First-principles data

We ran r2SCAN+U on AgNi2IO6 (space group R3) and found that its mean atomic volume is 12 Å3/atom. When LaSbSe (space group P4/nmm) is calculated with r2SCAN+rVV10, the mean atomic volume is 28 Å3/atom. When Cs2Ag(CO3)2 (space group C2/m) is calculated with DFT (r2SCAN), the mean atomic volume is 18 Å3/atom. We ran r2SCAN+rVV10 on ordered Ba3PBr0.5Cl1.5 (space group C2/m) and found that its mean atomic volume is 34 Å3/atom.